Computed values

Compound & Symmetry & System & expt. & Theory & Remark & Result \\
\hline
cadmium telluride (CdTe) & - & shear strain of +3.38% between the [001] and [110] directions & unstrained CdTe (F-43m): refractive index 2.84 (at 1000 nm, wavelength approximate); unstrained CdTe (cubic, F-43m): electronic permittivity 7.2; unstrained CdTe (sphalerite, F-43m): thermal conductivity 5.85 W/(m K) (300 K) & PBEsol & doubtful & average high-frequency dielectric constant 9.091; lattice thermal conductivity at 300 K, averaged over x, y and z 6.438 W m⁻¹ K⁻¹; average κ$_L$ at 300 K (isotopically pure) 6.586 W m⁻¹ K⁻¹; n$_{avg}$ (long-wavelength limit, mean over directions) 3.015 \\
ordered Mg$_{0.75}$Zn$_{0.25}$Se & P$\bar{4}$3m, #215 & pressurized to 10 GPa & - & LDA & - & average high-frequency dielectric constant 5.385; n$_{avg}$ (long-wavelength limit, mean over directions) 2.321; birefringence (n$_e$ − n$_o$) 0.000 \\
ordered Hg$_{0.25}$Mg$_{0.75}$Te & Amm2, #38 & +1% uniaxial deformation along [001] & - & PBEsol & doubtful & average high-frequency dielectric constant 7.350; n$_{avg}$ (long-wavelength limit, mean over directions) 2.711 \\
Ag3TeF & R3 & - & - & r²SCAN+D3(BJ) & doubtful & average high-frequency dielectric constant 8.415; n$_{avg}$ (long-wavelength limit, mean over directions) 2.901 \\
K$_2$FrH$_3$ & P$\bar{3}$m1, #164 & - & - & PBEsol & - & average high-frequency dielectric constant 3.253; n$_{avg}$ (long-wavelength limit, mean over directions) 1.804; birefringence (n$_e$ − n$_o$) 0.000 \\
InScCs$_2$Br$_6$ & R$\bar{3}$, #148 & - & - & LDA & - & average high-frequency dielectric constant 3.967; n$_{avg}$ (long-wavelength limit, mean over directions) 1.992 \\
magnesium orthosilicate (Mg$_2$SiO$_4$) & P$\bar{3}$m1, #164 & - & Mg2SiO4 (forsterite, Pnma): refractive index 1.66 (at 589 nm), size of the birefringence 0.035 (at 589 nm) & AM05 & - & average high-frequency dielectric constant 2.812; n$_{avg}$ (long-wavelength limit, mean over directions) 1.677; birefringence (n$_e$ − n$_o$) 0.025 \\
barium titanium oxide (BaTiO$_3$) & C222$_1$, #20 & - & BaTiO3 (P4mm): electronic permittivity 5.76 (square of refractive index); BaTiO3 (perovskite): refractive index 2.4 (optical) & r2SCAN & - & average high-frequency dielectric constant 5.173; n$_{avg}$ (long-wavelength limit, mean over directions) 2.274 \\